Calculated properties

According to r²SCAN-L, WRu₂Ni (#123) has an E_form of 0.0 eV per atom.
According to PBE0+SOC, SrWS₄ (#88) has a theoretical band gap E_g of 2.7 eV.
At the DFT-LDA level, In₃AlAs₂Sb₂ (#42) shows a volume of 29 Å^3/atom.
According to r2SCAN meta-GGA, Ga₅Al₂P₃Sb₄ (#160) (remark: without LO-TO splitting) has a maximum zone-center phonon frequency (no LO-TO splitting) of 438 cm⁻¹.